First-principles data

When WSnO4 (Pnna) is measured, the band gap is 1.7 eV (α, orthorhombic). We ran AM05 on WSnO4 in Pnna and found that its calculated band gap is 0.96 eV. When GaAl$_{6}$Sb$_{4}$As$_{3}$ in No. 160 (+1.5% biaxial strain in the (0001) plane) is calculated with TM, the calculated band gap is 0.44 eV. We ran hybrid DFT (HSE06) on InGaTa$_{2}$O$_{8}$ in No. 8 and found that its calculated band gap is 5.68 eV. When CaTe$_{2}$O$_{5}$ in No. 15 is calculated with OFR2, the calculated band gap is 2.86 eV. We ran HSE06+D3(BJ) on Bi$_{4}$Se$_{7}$S in No. 8 (-1.6% uniaxial strain along [010]) and found that its calculated band gap is 1.26 eV. When Pt$_{5}$CdSi in No. 123 is calculated with optB88-vdW, the calculated band gap is 0.00 eV. We ran DFT (r2SCAN) on Sr$_{2}$Ti$_{2}$P$_{2}$OF$_{2}$ in No. 139 and found that its calculated band gap is 0.00 eV. We ran WC on In$_{5}$AlN$_{4}$Sb$_{2}$ in No. 156 and found that its calculated band gap is 0.00 eV. When Hf$_{4}$MnCu in No. 123 is calculated with optB86b-vdW, the calculated band gap is 0.00 eV. We ran hybrid DFT (HSE06) on Y4ScP5 in I4/m and found that its calculated band gap is 0.00 eV. When NaCa$_{3}$Ta$_{4}$N$_{8}$ in No. 166 (+1.5% uniaxial strain along [11-20]) is calculated with WC, the calculated band gap is 0.00 eV. We ran rVV10 on Sr3In2O4Te2 in R-3m (at 3 GPa) and found that its calculated band gap is 0.00 eV.